baddeleyite-type HfO₂ (P21/c) containing compensating V_O on 1.56% of the O sublattice and 6.25% Y (cation basis) that fills in turn neighboring cation planes whose normal is the polar phase's b axis, stress-free, Hf30Y2O63 cell by HSE06 on r²SCAN+rVV10 geometries (remark: not checked against measurements) -> highest occupied energy level vs. that of the polar Pca2_1 polymorph, aligned on the anions 0.02 eV, conduction band edge relative to that of the polar Pca21 phase, with levels aligned at the anions 0.17 eV
ZrO₂, tetragonal, S.G. P42/nmc, 9.38% of cation sites occupied by Ce, stress-free, one quasi-random Zr29Ce3O64 cell by HSE06 on r²SCAN+rVV10 geometries (remark: not checked against measurements) -> highest occupied energy level vs. that of the polar Pca2_1 polymorph, aligned on the anions -0.20 eV, conduction band edge relative to that of the polar Pca21 phase, with levels aligned at the anions 0.02 eV
tetragonal (P42/nmc) ZrO2 with Ge on 9.38% of the cation sites, stress-free, one quasi-random Zr29Ge3O64 cell by HSE06 on r²SCAN+rVV10 geometries (remark: not checked against measurements; the polar phase is strongly distorted) -> highest occupied energy level vs. that of the polar Pca2_1 polymorph, aligned on the anions -0.03 eV, conduction band edge relative to that of the polar Pca21 phase, with levels aligned at the anions 0.17 eV
antipolar orthorhombic (Pbca) ZrO2 with Y on 12.5% of the cation sites and Mo on 6.25% of the cation sites, stress-free, one quasi-random Zr26Y4Mo2O64 cell by HSE06 on r²SCAN+rVV10 geometries (remark: not checked against measurements) -> highest occupied energy level vs. that of the polar Pca2_1 polymorph, aligned on the anions -0.10 eV, conduction band edge relative to that of the polar Pca21 phase, with levels aligned at the anions -0.08 eV
antipolar orthorhombic (Pbca) HfO₂ co-doped with 6.25 cat.% La and 3.12 cat.% W, stress-free, one quasi-random Hf29La2WO64 cell by HSE06 on r²SCAN+rVV10 geometries (remark: not checked against measurements) -> highest occupied energy level vs. that of the polar Pca2_1 polymorph, aligned on the anions -0.03 eV, conduction band edge relative to that of the polar Pca21 phase, with levels aligned at the anions -0.06 eV
antipolar Pbca HfO₂ co-doped with 6.25% V on the cation sublattice and 3.12% N on the anion sublattice, stress-free, one quasi-random Hf30V2O62N2 cell by HSE06 on r²SCAN+rVV10 geometries (remark: not checked against measurements) -> highest occupied energy level vs. that of the polar Pca2_1 polymorph, aligned on the anions -0.15 eV, conduction band edge relative to that of the polar Pca21 phase, with levels aligned at the anions 0.01 eV
nonpolar orthorhombic Pbcn HfO₂ co-doped with 12.5 cat.% Al and 6.25 cat.% Ce and charge-compensated by vacancies on 3.12% of the oxygen sites, stress-free, one quasi-random Hf26Al4Ce2O62 cell by HSE06 on r²SCAN+rVV10 geometries (remark: not checked against measurements) -> highest occupied energy level vs. that of the polar Pca2_1 polymorph, aligned on the anions -0.04 eV, conduction band edge relative to that of the polar Pca21 phase, with levels aligned at the anions 0.23 eV
monoclinic (P21/c) Hf₀.₅Zr₀.₅O₂ with Y on 6.25% and Ga on 6.25% of cation sites and compensating vacancies on 3.12% of O sites, stress-free, one quasi-random Hf14Zr14Y2Ga2O62 cell by HSE06 on r²SCAN+rVV10 geometries (remark: not checked against measurements) -> highest occupied energy level vs. that of the polar Pca2_1 polymorph, aligned on the anions -0.03 eV, conduction band edge relative to that of the polar Pca21 phase, with levels aligned at the anions 0.35 eV
antipolar orthorhombic Pbca Hf₀.₅Zr₀.₅O₂ with a germanium cation fraction of 3.12%, stress-free, one quasi-random Zr16Hf15GeO64 cell by HSE06 on r²SCAN+rVV10 geometries (remark: not checked against measurements) -> highest occupied energy level vs. that of the polar Pca2_1 polymorph, aligned on the anions 0.04 eV, conduction band edge relative to that of the polar Pca21 phase, with levels aligned at the anions -0.36 eV
tetragonal (P42/nmc) ZrO2 with Ta on 12.5% of the cation sites and compensating vacancies on 3.12% of the cation sites, stress-free, one quasi-random Zr27Ta4O64 cell by HSE06 on r²SCAN+rVV10 geometries (remark: not checked against measurements) -> highest occupied energy level vs. that of the polar Pca2_1 polymorph, aligned on the anions -0.05 eV, conduction band edge relative to that of the polar Pca21 phase, with levels aligned at the anions 0.16 eV
Ni-doped orthorhombic Pbcn HfO₂ with 6.25% of cation sites doped and charge-compensating O vacancies on 3.12% of O sites, stress-free, one quasi-random Hf30Ni2O62 cell by HSE06 on r²SCAN+rVV10 geometries (remark: not checked against measurements) -> highest occupied energy level vs. that of the polar Pca2_1 polymorph, aligned on the anions 0.04 eV, conduction band edge relative to that of the polar Pca21 phase, with levels aligned at the anions -0.11 eV
scandium-doped Hf₀.₅Zr₀.₅O₂, monoclinic P21/c polymorph, 6.25% cation-site substitution, 1.56% of O sites vacant as compensation, stress-free, one quasi-random Hf15Zr15Sc2O63 cell by HSE06 on r²SCAN+rVV10 geometries (remark: not checked against measurements) -> highest occupied energy level vs. that of the polar Pca2_1 polymorph, aligned on the anions 0.02 eV, conduction band edge relative to that of the polar Pca21 phase, with levels aligned at the anions 0.04 eV
P21/c monoclinic phase of Hf₀.₅Zr₀.₅O₂ with Te dopants occupying 12.5% of cation sites, stress-free, one quasi-random Hf14Zr14Te4O64 cell by HSE06 on r²SCAN+rVV10 geometries (remark: not checked against measurements) -> highest occupied energy level vs. that of the polar Pca2_1 polymorph, aligned on the anions 0.09 eV, conduction band edge relative to that of the polar Pca21 phase, with levels aligned at the anions -0.12 eV
baddeleyite-type ZrO₂ (P21/c) containing compensating V_O on 1.56% of the O sublattice and 6.25% La (cation basis) that fills in turn neighboring cation planes whose normal is the polar phase's b axis, stress-free, Zr30La2O63 cell by HSE06 on r²SCAN+rVV10 geometries (remark: not checked against measurements) -> highest occupied energy level vs. that of the polar Pca2_1 polymorph, aligned on the anions -0.07 eV, conduction band edge relative to that of the polar Pca21 phase, with levels aligned at the anions -0.06 eV
antipolar orthorhombic (Pbca) Hf0.5Zr0.5O2 with Gd on 6.25% of the cation sites and F on 3.12% of the anion sites, stress-free, one quasi-random Hf15Zr15Gd2O62F2 cell by HSE06 on r²SCAN+rVV10 geometries (remark: not checked against measurements; 4f levels left out) -> highest occupied energy level vs. that of the polar Pca2_1 polymorph, aligned on the anions -0.11 eV, conduction band edge relative to that of the polar Pca21 phase, with levels aligned at the anions -0.16 eV
P21/c monoclinic phase of HfO₂ with Ti dopants occupying 3.12% of cation sites, stress-free, one quasi-random Hf31TiO64 cell by HSE06 on r²SCAN+rVV10 geometries (remark: not checked against measurements) -> highest occupied energy level vs. that of the polar Pca2_1 polymorph, aligned on the anions 0.05 eV, conduction band edge relative to that of the polar Pca21 phase, with levels aligned at the anions 0.00 eV
Co-doped tetragonal (P42/nmc) Hf₀.₅Zr₀.₅O₂ with Co on 9.38% of cation sites and compensating vacancies on 4.69% of O sites, stress-free, one quasi-random Zr15Hf14Co3O61 cell by HSE06 on r²SCAN+rVV10 geometries (remark: not checked against measurements) -> highest occupied energy level vs. that of the polar Pca2_1 polymorph, aligned on the anions -0.09 eV, conduction band edge relative to that of the polar Pca21 phase, with levels aligned at the anions 0.61 eV
antipolar orthorhombic (Pbca) Hf₀.₅Zr₀.₅O₂ doped with 3.12 cat.% Ca, charge-compensated by oxygen vacancies on 1.56% of the O sites, stress-free, one quasi-random Zr16Hf15CaO63 cell by HSE06 on r²SCAN+rVV10 geometries (remark: not checked against measurements) -> highest occupied energy level vs. that of the polar Pca2_1 polymorph, aligned on the anions -0.11 eV, conduction band edge relative to that of the polar Pca21 phase, with levels aligned at the anions 0.21 eV
Hf₀.₅Zr₀.₅O₂, tetragonal, S.G. P42/nmc, 9.38% of cation sites occupied by Ge, stress-free, one quasi-random Zr15Hf14Ge3O64 cell by HSE06 on r²SCAN+rVV10 geometries (remark: not checked against measurements) -> highest occupied energy level vs. that of the polar Pca2_1 polymorph, aligned on the anions -0.05 eV, conduction band edge relative to that of the polar Pca21 phase, with levels aligned at the anions 0.19 eV
HfO₂ (Pbcn, SG 60) with titanium at 6.25% of cation sites, stress-free, one quasi-random Hf30Ti2O64 cell by HSE06 on r²SCAN+rVV10 geometries (remark: not checked against measurements) -> highest occupied energy level vs. that of the polar Pca2_1 polymorph, aligned on the anions -0.38 eV, conduction band edge relative to that of the polar Pca21 phase, with levels aligned at the anions 0.22 eV
monoclinic (P21/c) Hf0.5Zr0.5O2 with Mn on 9.38% of the cation sites and compensating vacancies on 4.69% of the O sites, stress-free, one quasi-random Zr15Hf14Mn3O61 cell by HSE06 on r²SCAN+rVV10 geometries (remark: not checked against measurements) -> highest occupied energy level vs. that of the polar Pca2_1 polymorph, aligned on the anions -0.16 eV, conduction band edge relative to that of the polar Pca21 phase, with levels aligned at the anions -0.05 eV
P21/c ZrO₂ with 3.12% of the cations replaced by Y and 3.12% by Nb, stress-free, one quasi-random Zr30YNbO64 cell by HSE06 on r²SCAN+rVV10 geometries (remark: not checked against measurements) -> highest occupied energy level vs. that of the polar Pca2_1 polymorph, aligned on the anions -0.01 eV, conduction band edge relative to that of the polar Pca21 phase, with levels aligned at the anions -0.08 eV
Fe-doped tetragonal (P42/nmc) HfO₂ with Fe on 6.25% of cation sites and compensating vacancies on 1.56% of O sites, stress-free, one quasi-random Hf30Fe2O63 cell by HSE06 on r²SCAN+rVV10 geometries (remark: not checked against measurements; the tetragonal cell is distorted, and is tetragonal only on average) -> highest occupied energy level vs. that of the polar Pca2_1 polymorph, aligned on the anions -0.06 eV, conduction band edge relative to that of the polar Pca21 phase, with levels aligned at the anions 0.30 eV
Gd-doped tetragonal (P42/nmc) ZrO₂ with Gd on 12.5% of cation sites and compensating vacancies on 3.12% of O sites, stress-free, one quasi-random Zr28Gd4O62 cell by HSE06 on r²SCAN+rVV10 geometries (remark: not checked against measurements; a more distorted form of the stress-free polar phase is lower; 4f levels left out) -> highest occupied energy level vs. that of the polar Pca2_1 polymorph, aligned on the anions -0.05 eV, conduction band edge relative to that of the polar Pca21 phase, with levels aligned at the anions 0.51 eV